Simulation summary

[HSE] NaSr2LaSe4 (space group P2/m), on the lattice of NaSr2LaS4: calculated smallest valence-to-conduction band gap at the same k-point = 2.054 eV